First-principles data

strained cells' stresses (r2SCAN) gives CdAsP (P41212) (temperature: 600, bands: hse06, carriers: electrons, doping: 19) a longitudinal elastic stiffness given to AMSET of 90 GPa.
r²SCAN gives AgCdBeInTe₄ (I4̄, tetragonal) an enthalpy of formation of -0.41 eV/atom.